Simulation summary

Crystal & Space group & Case & Functional & Remark & Result \\
\hline
ordered HgSe$_{0.5}$Te$_{0.5}$ (100) surface & P$\bar{4}$m2, No. 115 & 20.2-Å-thick slab & Stillinger-Weber (force field) & - & E$_{surf}$ 0.46 J m⁻² \\
Mg$_4$Co (001) surface & C2/c, No. 15 & 3.9-Å-thick slab & DFT-LDA & - & WF 3.10 eV \\
SrTa$_4$O$_{11}$ & P6$_3$22, No. 182 & substitutional Cu impurity at the Ta site (site 1 of 2), 1/8 substitution & r²SCAN & - & substitution energy E$_{sub}$ 13.14 eV \\
NbMoSi & P$\bar{6}$2m, No. 189 & - & TASK & - & electronic density of states near the Fermi level (within about 0.2 eV) 0.347 states/eV per atom \\
Ca$_2$VO$_3$ & Immm, No. 71 & neutral vanadium antisite on the Ca site, supercell size: 36 atoms & PBEsol+DMFT & - & largest persistent d-electron local moment in the paramagnet 2.929 μ_B; instantaneous d-shell moment (maximum over sites) 3.001 μ_B \\
YPt$_2$Al$_3$ & P6/mmm, No. 191 & substitutional Ni impurity at the Al site, 1/18 substitution & HSE & - & electronic density of states near the Fermi level (within about 0.4 eV) 0.333 states/eV per atom \\
Cr$_2$TiHf$_2$N$_5$ & R$\bar{3}$m, No. 166 & neutral vacancy on the Ti sublattice, supercell size: 40 atoms & HSE & doubtful & cell spin magnetic moment 22 μ_B \\
FeCo$_3$ & R$\bar{3}$m, No. 166 & neutral vacancy on the Fe sublattice, supercell size: 36 atoms & GGA-PBEsol & - & electronic density of states near the Fermi level (within about 0.4 eV) 1.188 states/eV per atom; spin polarization near E$_F$ -47.29 %; highest spin moment of any atom 2.490 μ_B \\
Hf$_3$Zr$_2$C$_4$N & R$\bar{3}$m, No. 166 & substitutional O impurity at the N site, 1/4 substitution & MACE-MPA-0 (machine-learned potential) & - & substitution energy E$_{sub}$ -1.85 eV \\
Ni$_3$Au$_4$ & I4/mmm, No. 139 & substitutional Ga impurity at the Au site (13-fold site), 1/20 substitution & PET-OMat-S (machine-learned potential) & - & substitution energy E$_{sub}$ -0.69 eV \\
BiSbTe$_3$ & - & two-dimensional crystal & r²SCAN & - & electron effective mass m* 0.11 m₀ \\
Cs$_5$AgBr$_4$ (110) surface & I4/mmm, No. 139 & 14.5-Å-thick slab & GGA-PBEsol & - & electron affinity χ 1.79 eV \\